First-principles data

[scalar-relativistic r²SCAN] free pair of neutral nickel and niobium atoms, putative electronic ground state: highest occupied molecular orbital energy at a separation of 0.6 Å = -3.70 eV, highest occupied molecular orbital energy at a separation of 0.7 Å = -4.05 eV, highest occupied molecular orbital energy at a separation of 0.8 Å = -4.08 eV, highest occupied molecular orbital energy at a separation of 0.9 Å = -4.17 eV, highest occupied molecular orbital energy at a separation of 1 Å = -4.24 eV, highest occupied molecular orbital energy at a separation of 1.1 Å = -3.57 eV
[scalar-relativistic r²SCAN] free pair of neutral palladium and lutetium atoms, putative electronic ground state: highest occupied molecular orbital energy at a separation of 0.8 Å = -3.56 eV, highest occupied molecular orbital energy at a separation of 0.9 Å = -3.52 eV, highest occupied molecular orbital energy at a separation of 1 Å = -3.48 eV, highest occupied molecular orbital energy at a separation of 1.1 Å = -3.37 eV, highest occupied molecular orbital energy at a separation of 1.2 Å = -3.25 eV, highest occupied molecular orbital energy at a separation of 1.3 Å = -3.12 eV
[scalar-relativistic r²SCAN] free pair of neutral scandium and osmium atoms, putative electronic ground state: highest occupied molecular orbital energy at a separation of 0.3 Å = -4.12 eV, highest occupied molecular orbital energy at a separation of 0.35 Å = -4.84 eV, highest occupied molecular orbital energy at a separation of 0.4 Å = -4.62 eV, highest occupied molecular orbital energy at a separation of 0.45 Å = -2.53 eV, highest occupied molecular orbital energy at a separation of 0.5 Å = -2.03 eV, highest occupied molecular orbital energy at a separation of 0.6 Å = -1.92 eV
[scalar-relativistic r²SCAN] free pair of neutral helium and cesium atoms, putative electronic ground state: highest occupied molecular orbital energy at a separation of 0.35 Å = -2.44 eV, highest occupied molecular orbital energy at a separation of 0.4 Å = -2.45 eV, highest occupied molecular orbital energy at a separation of 0.45 Å = -2.37 eV, highest occupied molecular orbital energy at a separation of 0.5 Å = -2.29 eV, highest occupied molecular orbital energy at a separation of 0.6 Å = -2.34 eV, highest occupied molecular orbital energy at a separation of 0.7 Å = -2.44 eV
[scalar-relativistic r²SCAN] free pair of neutral magnesium and arsenic atoms, putative electronic ground state: highest occupied molecular orbital energy at a separation of 1.1 Å = -6.01 eV, highest occupied molecular orbital energy at a separation of 1.2 Å = -6.01 eV, highest occupied molecular orbital energy at a separation of 1.3 Å = -5.83 eV, highest occupied molecular orbital energy at a separation of 1.4 Å = -5.54 eV, highest occupied molecular orbital energy at a separation of 1.5 Å = -5.26 eV, highest occupied molecular orbital energy at a separation of 1.6 Å = -5.31 eV
[scalar-relativistic r²SCAN] free pair of neutral helium and sodium atoms, putative electronic ground state: highest occupied molecular orbital energy at a separation of 2 Å = -2.79 eV, highest occupied molecular orbital energy at a separation of 2.2 Å = -2.84 eV, highest occupied molecular orbital energy at a separation of 2.4 Å = -2.89 eV, highest occupied molecular orbital energy at a separation of 2.6 Å = -2.93 eV, highest occupied molecular orbital energy at a separation of 2.8 Å = -2.97 eV, highest occupied molecular orbital energy at a separation of 3 Å = -3.01 eV
[scalar-relativistic r²SCAN] free pair of neutral calcium and ruthenium atoms, putative electronic ground state: highest occupied molecular orbital energy at a separation of 0.25 Å = -5.59 eV, highest occupied molecular orbital energy at a separation of 0.3 Å = -5.26 eV, highest occupied molecular orbital energy at a separation of 0.35 Å = -5.23 eV, highest occupied molecular orbital energy at a separation of 0.4 Å = -5.79 eV, highest occupied molecular orbital energy at a separation of 0.45 Å = -4.48 eV, highest occupied molecular orbital energy at a separation of 0.5 Å = -3.59 eV
[scalar-relativistic r²SCAN] free pair of neutral calcium and tungsten atoms, putative electronic ground state: highest occupied molecular orbital energy at a separation of 0.3 Å = -5.90 eV, highest occupied molecular orbital energy at a separation of 0.35 Å = -6.66 eV, highest occupied molecular orbital energy at a separation of 0.4 Å = -6.40 eV, highest occupied molecular orbital energy at a separation of 0.45 Å = -6.34 eV, highest occupied molecular orbital energy at a separation of 0.5 Å = -6.38 eV, highest occupied molecular orbital energy at a separation of 0.6 Å = -6.48 eV